amorphous HfF4, reaction HfI2* + F* + SiI4(g) → HfI3* + SiFI3(g) at a top Hf atom (originally bonded to 6 F), 1.39 nm² cell by r2SCAN+rVV10 (remark: not checked against measurements; a state may be metastable; one site of one small amorphous model) → ΔE_uptake of the ligand 0.06 eV
amorphous SiO2 with 4.1 OH groups/nm², Si atom (in Cl2HOSi; bonded to O and 2 Cl, and to O of the surface) of the adsorbed product of the step O-SiCl3* + H2O → O-SiCl2(OH)* + HCl (earlier: SiCl4 binds at O-H and loses Cl as HCl), at a coverage of 0.69/nm² by r2SCAN+rVV10 (remark: one small patch, and a learned potential made the glass; the surface is metastable, as it has a lower form; the product may have lower forms) → Si-O bond distance 1.60 Å, minimum Si–Cl bond length 2.02 Å, d_max(Si–Cl) 2.05 Å, bond length between adsorbate Si and surface O 1.62 Å, height above the topmost non-hydrogen atom of the adsorbate-free surface 0.9 Å
gaseous AsCl2(OEt), name: dichloro(ethoxy)arsine by ωB97M-V//ωB97X-D3(BJ) → Cl 3p AO contribution to the ionized MO (vertical ionization) 52 %, As 4p AO contribution to the ionized MO (vertical ionization) 23 %, As 4s AO contribution to the ionized MO (vertical ionization) 15 %, O 2p AO contribution to the ionized MO (vertical ionization) 4 %, r_rms (ionized orbital, vertical ionization) 2.0 Å
Rh + Pb system (two neutral atoms in free space), lowest electronic state found, relative to the separated-atom limit by scalar-relativistic Hartree-Fock (remark: not checked against measurements; lacks spin-orbit coupling, which matters here) → interatomic potential at 1.1 Å 204.1 eV, interatomic potential at 1.2 Å 134.8 eV, interatomic potential at 1.3 Å 89.69 eV, interatomic potential at 1.4 Å 59.94 eV, interatomic potential at 1.5 Å 39.91 eV, interatomic potential at 1.6 Å 26.26 eV
two-Si-backed N dangling-bond trap near the Si4O5N2-on-Si(001) interface, 3.7 Å into the amorphous Si4O5N2 from interface 2, total charge 0, reaction: N• + H2 → N-H + H by r2SCAN + transition-state theory with a kT/h prefactor (remark: one path at one site in one model; not checked against measurements) → decadic logarithm of the ZPVE-corrected rate constant of the reverse reaction in s⁻¹ at 125 °C 5.3, decadic logarithm of the ZPVE-corrected rate constant of the reverse reaction in s⁻¹ at 400 °C 8.7
lone Cu atom on a substrate-free pristine 1T-ZrS2 single layer by HSE06+rVV10 on r2SCAN+rVV10 geometries (remark: not checked against measurements; may not be converged) → barrier to cross the sheet from its landing position 2.57 eV
oxygen interstitial in low-density a-InGaZnO4 with a density of 5.24 g cm⁻³, at a site where it rests at charge 0 as a peroxide ion, with O bonded to Zn at 1.96 Å, Zn at 2.10 Å, In at 2.23 Å, and O bonded to Zn at 2.01 Å, In at 2.32 Å by HSE06 (relaxed in HSE06) (remark: a learned potential made the glass; not checked against measurements, and a related check on crystals missed; one site in one model) → U_eff -0.69 eV
the gas-phase reaction SiMe3(iPr) → SiHMe3 + propene by PBE0-D3(BJ) (remark: not checked against measurements) → enthalpy of activation, ΔH‡, at T = 298 K for one step 364.4 kJ/mol, activation entropy ΔS‡ at T = 298 K and p = 1 bar for a single step 1 J/(mol K)